Formula & Case & Functional & Remark & O K-edge absorption threshold (taken at a cross-section of 0.25 Mb) [eV] & Center of gravity of the O K-edge absorption from 528 to 548 eV [eV] & Location of the 1st of 4 maxima in the O K-edge absorption cross-section [eV] & O K-edge NEXAFS peak energy (2nd peak out of 4) [eV] & O K-edge XANES peak position (peak 3 of 4) [eV] & O K-edge XANES peak energy (peak 4 of 4) [eV] \\
\hline
a-InGaZnO$_{4}$ (low density, 5.53 g/cc) & O atom (neighbours Ga at 1.77 Å (which has 3 O), In at 2.18 Å (5 O), In at 2.21 Å (5 O); 2.66 Å from the defect) at an O vacancy (charge +2; the missing O was bonded to 1 In, 1 Ga and 2 Zn; nearest metals Ga at 2.4 Å, In at 2.5 Å, Zn at 2.5 Å, Zn at 2.8 Å and Ga at 3.2 Å), smeared by 1 eV, energy axis anchored to the peak position measured for ZnO & r²SCAN with half a core hole & such values missed their lab check; a learned potential made the glass & 531.19 & 538.48 & 532.7 & 538.3 & 540.2 & 545.5 \\